B7N2P3As2 in Imm2 by SCAN → direction-averaged hole mass mh (harmonic mean) 0.300 mₑ
β-Sn3N4, +3% (0001) biaxial strain by PBEsol+D3 → energy difference ΔE with respect to the unstrained lattice 19.05 meV/atom, mean in-plane stress (negative in compression) 5.869 GPa